DFT results

PET-MAD-S 1.6+D3(BJ) (machine-learned potential) predicts that Br5CaClLi2Mg in P1 has an energy of formation of -2.11 eV/atom. PET-OMat-S (machine-learned potential) gives ordered Mg0.5Zn0.5S0.25Te0.75 in Pm an energy of formation of -0.69 eV/atom. DFT-r2SCAN gives ordered Sc0.25Ga0.5Al0.25N in P2/m an energy of formation of -0.96 eV/atom. DFT-r2SCAN predicts that Pb2ZnSn3Se6 in C2/m has an energy of formation of -0.50 eV/atom.